At the PBEsol level, GeTeO4 [Cmmm] (at 10 GPa) shows a theoretical smallest direct gap of 1.655 eV.